Q: What does DFT-HSE06 give for intermetallic PtRh2Ga [Cmmm] (remark: without LO-TO splitting)?
A: The maximum zone-center phonon frequency (no LO-TO splitting) is 244 cm-1.

Task: estimate the DFT-PBEsol result for HfAl5 [Cmmm] (remark: without LO-TO splitting).
Answer: maximum zone-center phonon frequency (no LO-TO splitting) 323 cm-1